According to r2SCAN+rVV10, MoCl5 adsorbed on a full inhibitor layer of (dimethylamino)trimethylsilane (bound by SiMe3(NMe2) → SiC5H14N* + ½ H2; 2.0 per nm²) on bare Rh(111) slab (0.99 nm² cell) (remark: not checked against measurements; r2SCAN+rVV10's magnetism here may be an artefact; the inhibitors move aside, over an unknown barrier) has a molecular adsorption energy (negative if bound) of -4.02 eV. At the transition-state theory on rev-vdW-DF2//r2SCAN+rVV10 level, tetrakis(tert-butoxo)hafnium adsorbed on TiN(111) capped with a complete NH layer in place of the next N layer (1.47 nm² cell) (remark: not checked against measurements) shows a Arrhenius activation energy of molecular desorption (250 °C) of 0.77 eV, a log10 of the rate constant of molecular desorption in s⁻¹ (150 °C) of 10.7 and a log10 of the rate constant of molecular desorption in s⁻¹ (250 °C) of 12.5. According to transition-state theory on rev-vdW-DF2//r2SCAN+rVV10, the reaction Ru(tmm)(CO)3 → Ru(tmm)(CO)2* + CO (Ru(tmm)(CO)3 = tricarbonyl(trimethylenemethane)ruthenium) at a full inhibitor layer of 1,3-diisopropylimidazol-2-ylidene (bound by IiPr + H* → C9H17N2*; 0.7 per nm²) on methylated a-SiO₂ representing SiOCH, with surface densities of 2.8 nm⁻² for Si-CH₃ and 1.4 nm⁻² for OH (1.45 nm² cell, gas at 10 Pa) (remark: not checked against measurements; from a constrained structure, not a true saddle; one patch of a glass that a learned potential made; the slab may have a lower form; with estimated vibrations) has a log10 of the rate constant of the reaction from the adsorbed state in s⁻¹ (250 °C) of -12.2. At the transition-state theory on r2SCAN+rVV10 level, (cyclopentadienyl)tris(dimethylamido)hafnium adsorbed on a full inhibitor layer of aniline (bound by aniline → C6H6N* + ½ H2; 2.7 per nm²), less one molecule per cell, on bare W(110) slab (1.48 nm² cell) (remark: not checked against measurements; its electronic state is in doubt; with estimated vibrations) shows a Arrhenius activation energy of molecular desorption (250 °C) of 1.06 eV, a log10 of the prefactor of molecular desorption in s⁻¹ (250 °C) of 19.1, a log10 of the rate constant of molecular desorption in s⁻¹ (150 °C) of 6.4, a log10 of the rate constant of molecular desorption in s⁻¹ (250 °C) of 8.9 and a log10 of the rate constant of molecular desorption in s⁻¹ (350 °C) of 10.5.